First-principles data

| formula | case | theory | remark | result |
|---|---|---|---|---|
| a free-standing (-111) film of 3 cation layers cut from monoclinic (P21/c) ZrO2 | with 4 H2O taken up on each face per 44 Å² cell | r²SCAN+rVV10 | not checked against measurements; some molecules are loosely bound and turn easily; sensitive to the arrangement of H | effective coordination number in cation layer 1 (counted from the face with the higher vacuum level) 6.7; effective coordination number in cation layer 2 (counted from the face with the higher vacuum level) 6.8; effective coordination number in cation layer 3 (counted from the face with the higher vacuum level) 6.7 |
| Si (elemental silicon) | (In_Si + Sn_Si) complex, charge 0, spin 1/2, about C3v symmetry, nucleus: In with 3 Si at 2.51 Å and 1 Sn at 2.80 Å, part of the defect, 2.8 Å from the atom with the most spin | DFT-HSE06 | - | net spin on the atom (in its Voronoi cell) 0.151 electrons; net s spin on the atom (in its PAW sphere) 0.003 electrons; net p spin on the atom (in its PAW sphere) 0.154 electrons; net d spin on the atom (in its PAW sphere) 0.018 electrons |
| gaseous NiBr2 | name: nickel dibromide | CCSD(T)//ωB97X-D3(BJ) | not checked against measurements; a ground state's spin is unsure | adiabatic ionization energy (the cation is rearranged) 10.74 eV |
| interstitial H in a TiN(001)/m-HfO2(010)/TiN(001) stack with an excess of 3.7 O per nm² | in the electrode, 2.7 Å from interface 1, 9.4×10¹³ cm⁻² | LAK | one site in one model; only its sign was checked against measurements | shift of the electron barrier (positive if the effective work function rises) -0.02 eV |